Computed values

DFT (r2SCAN) predicts that Gd2Ag (I4/mmm) has a DOS at the Fermi level of 0.69 per eV per atom.
r2SCAN+rVV10 gives Na2BaVSe4 (I-42m, tetragonal) a DOS at the Fermi level of 0.20 per eV per atom.
DFT (r2SCAN) gives ZrAg9 (C2/m, monoclinic) a DOS at the Fermi level of 0.39 per eV per atom.
DFT (r2SCAN) predicts that Ag9GaAl2 (P4/mmm) has a DOS at the Fermi level of 0.27 per eV per atom.
DFT (r2SCAN) gives Ti2V5Mo4 (C2/m, monoclinic) a DOS at the Fermi level of 1.16 per eV per atom.
DFT (r2SCAN) gives LaAuZn2Al (Imm2, orthorhombic) a DOS at the Fermi level of 0.52 per eV per atom.
r2SCAN+U predicts that Cs3KPu2Br9 (P-1, triclinic) has a DOS at the Fermi level of 0.47 per eV per atom.
DFT (r2SCAN) predicts that La2Ni3Si (P63/mmc, hexagonal) has a DOS at the Fermi level of 0.62 per eV per atom.
DFT (r2SCAN) gives YbAu2 (I4/mmm, tetragonal) a DOS at the Fermi level of 1.49 per eV per atom.
DFT (r2SCAN) gives SrCa6Rh (C2/c, monoclinic) a DOS at the Fermi level of 0.69 per eV per atom.
DFT (r2SCAN) gives YV2Fe10 (Immm, orthorhombic) a DOS at the Fermi level of 0.53 per eV per atom.
DFT (r2SCAN) gives LaCu6Ga4 (P-6m2, hexagonal) a DOS at the Fermi level of 0.35 per eV per atom.
r2SCAN+U+rVV10 predicts that Li5MnI8 (Cmmm, orthorhombic) has a DOS at the Fermi level of 0.28 per eV per atom.
DFT (r2SCAN) predicts that Ca2C2I (P-1, triclinic) has a DOS at the Fermi level of 0.24 per eV per atom.
DFT (r2SCAN) gives Y6Zn5Sn (Immm) a DOS at the Fermi level of 0.78 per eV per atom.
DFT (r2SCAN) gives CaCu4Ge2 (R-3m, rhombohedral) a DOS at the Fermi level of 0.27 per eV per atom.
DFT (r2SCAN) gives Mg3Ni9C2P (P-3m1, trigonal) a DOS at the Fermi level of 0.43 per eV per atom.
DFT (r2SCAN) predicts that Ca5Ag2Ge (I4/mcm) has a DOS at the Fermi level of 0.40 per eV per atom.
DFT (r2SCAN) gives Sc2MgAl (P4/mmm, tetragonal) a DOS at the Fermi level of 0.50 per eV per atom.
DFT (r2SCAN) predicts that V2NiRh3 (Cmmm) has a DOS at the Fermi level of 0.73 per eV per atom.
DFT (r2SCAN) gives Sc6MgZr (P4/mmm, tetragonal) a DOS at the Fermi level of 1.35 per eV per atom.
DFT (r2SCAN) predicts that Mn3Co3Si2 (R3m, rhombohedral) has a DOS at the Fermi level of 0.32 per eV per atom.
DFT (r2SCAN) gives Ba5PdAu4 (P4/mmm, tetragonal) a DOS at the Fermi level of 0.74 per eV per atom.
DFT (r2SCAN) predicts that Y2Pd4AlGe3 (P-4m2) has a DOS at the Fermi level of 0.50 per eV per atom.